Calculated properties

## FeO in C2/c
r²SCAN+U results
density: 5.67 g/cm³
expt.: FeO (wüstite, NaCl type, Fm-3m): density 5.7 g/cm³ (iron-deficient Fe1-xO)